We ran DFT-HSE06 on interstitial F neighboring Zr-site Ge in monoclinic ZrO2 (P2_1/c) (charge 0, spin 1/2, about C1 symmetry, nucleus: O with 3 Zr at 2.04 to 2.11 Å, 4.58 Å from the atom with the most spin) (remark: a lower, rearranged state exists) and found that its principal ¹⁷O hyperfine value (smallest in size) is -1.37 MHz, its principal ¹⁷O hyperfine value (middle in size) is -1.56 MHz, its principal ¹⁷O hyperfine value (largest in size) is -10.7 MHz and its core-polarization part of the isotropic ¹⁷O hyperfine coupling is 2.47 MHz.

When a Zn atom (bonded to 4 O; 2.84 Å from the defect) at interstitial H (charge -1; as a hydroxyl; nearest metals Zn at 2.4 Å, Zn at 2.5 Å, Zn at 2.7 Å, Zn at 2.8 Å and Zn at 2.8 Å) in amorphous In-Zn-O with In:Zn = 1:5 is calculated with LAK on r2SCAN geometries (remark: such values missed their lab check; a learned potential made the glass; it may ionize in a larger cell; metals trap two of the electrons, and in HSE06 such forms are almost never as stable as charge +1), the quadrupole coupling C_Q of ⁶⁷Zn is 15.7 MHz.

When the reaction Si(CH3)3(OC(CH3)(CHC(CH3)(O)))* → acac* + Si(CH3)3* on Co(0001) (acac: acetylacetonate) is calculated with optB88-vdW//rev-vdW-DF2 (remark: not checked against measurements), the reaction energy (each species adsorbed separately) is 0.18 eV.

When the aqueous oxidation of the Si-H bond of Si(OSiH3)2(SiH3)-H (a cluster model of silicon's native oxide) by H2O2 with HF (3 further explicit waters, etchant at 1 mol/L, its parts already together, multistep oxidation) is calculated with r2SCAN-D4/SMD//B3LYP-D4 (remark: this method missed its lab check; in ωB97M-V/SMD it lies below a neighboring minimum, so is no barrier from that side), the Gibbs energy of the first transition state relative to the separated reactants (Si-O forms and H transfer, 25 °C) is 56.6 kJ/mol.

We ran DFT-r2SCAN on interstitial I in Ni3Al (Pm-3m) (most stable site, I takes a site of Al and pushes that atom out, I next to 12 Ni, one Al atom moved from its own site to a site of Ni, host Ni displaced off the lattice sites, I taken from I2 gas) (remark: not checked against measurements; run without spin, though r2SCAN would give the crystal moments; the lowest interstitial has a host atom off its site, which may take a high barrier to reach; in the undisturbed crystal it would dissolve less, bind to vacancies much more strongly and perhaps move faster; the small cell strains the interstitial, raising its energy) and found that its solution energy (without zero-point energy) is 6.50 eV and its solution energy (with zero-point energy) is 6.52 eV.

When one Xe atom in SiO2 (amorphous, ordinary density, from bond switching) (at one cell's bottleneck, in a ring of 7 Si and 7 O atoms, centred 2.25 Å from the nearest atom of the undisturbed glass, closest contact Xe to O 2.77 Å, at the transition state) is calculated with r2SCAN+rVV10 (remark: the glass is a bond-switching model), the harmonic wavenumber of the guest with the glass held still (highest mode) is 160 cm-1 and the harmonic wavenumber of the guest with the glass held still (2nd highest mode) is 130 cm-1.

When fcc Rh Σ3(112)[1-10] symmetrical tilt grain boundary with Ag solute (one solute atom per 0.71 nm²) is calculated with DFT-r2SCAN (remark: only its sign was checked against measurements), the Rice-Wang change in the work of separation per solute atom (negative if embrittling) (solute left where the cleavage finds it) is -0.36 eV and the change in the work of separation per area (solute left where the cleavage finds it) is -0.08 J/m².

When Mn on Ga's site next to P on N's site in wurtzite GaN (P63mc) (charge 0, spin 2, about C3v symmetry, nucleus: Ga with 3 N at 1.93 to 1.94 Å and 1 P at 2.24 Å, 3.74 Å from the atom with the most spin, mean of 3 alike) is calculated with DFT-HSE06 (remark: the isotropic part lacks core polarization), the isotropic ⁶⁹Ga hyperfine coupling a is 12.4 MHz and the axial ⁶⁹Ga hyperfine coupling b (A∥ = a + 2b) is 1.15 MHz.

When a substitutional Li dopant in diamond (C) (net spin 2 μB at charge -1 and 1 μB at charge -2) is calculated with DD-r2SCAN (remark: such values missed their lab check), the relaxation energy (charge -1, from the geometry of charge -2) is 0.17 eV, the Huang Rhys factor (charge -1, from the geometry of charge -2) is 2.2, the effective phonon energy (charge -1, along the -1/-2 configuration coordinate) is 78 meV, the relaxation energy (charge -2, from the geometry of charge -1) is 0.18 eV, the Huang Rhys factor (charge -2, from the geometry of charge -1) is 2.2 and the effective phonon energy (charge -2, along the -1/-2 configuration coordinate) is 82 meV.

When gaseous Ru(PF3)5 (10 Pa in 100 Pa of N2) is calculated with unimolecular rate theory on PBE0-D3(BJ) (remark: the same calculation in ωB97M-V missed its lab check on main-group rates), the log10 of an upper bound on the total one-step unimolecular decomposition rate in s⁻¹ (200 °C) is -0.6.

We ran LAK on r2SCAN geometries on an O atom (bonded to 2 In and 1 Ga; 2.52 Å from the defect) at an O vacancy holding two H (charge +2; as one H on metal and a hydroxyl; the missing O was bonded to 3 In and 1 Ga; nearest metals In at 2.0 Å, In at 2.2 Å, Ga at 2.4 Å, In at 2.8 Å and In at 3.8 Å) in amorphous In-Ga-O with In:Ga = 1:1 (remark: such values missed their lab check; a learned potential made the glass) and found that its quadrupole coupling C_Q of ¹⁷O is 3.44 MHz.

When intact adsorbed CCl4 on bare Cu(111) (coverage 1.14 per nm²) is calculated with r2SCAN on r2SCAN+rVV10 geometries (remark: at best metastable, as a reacted form is lower), the work function with the adsorbate is 4.12 eV.